Calculations on trigonal In₂NP (P3m1) (+1.6% [11̄00] uniaxial strain) with DFT-PBEsol yield a DOS near E_F (about ±0.2 eV) of 0.120 states/eV per atom, an elastic strain energy of 1.191 meV per atom and a uniaxial normal stress (compression negative) of 1.287 GPa.